{"formula": "Ag2Mg5Cd3I18", "sg": "P1", "xc": "r²SCAN+rVV10", "V/N [Å³/atom]": 34.6}
{"formula": "orthorhombic ordered Mg₀.₅Cd₀.₅Sb", "sg": "P2₁2₁2₁, no. 19", "xc": "r²SCAN+rVV10", "V/N [Å³/atom]": 28.6}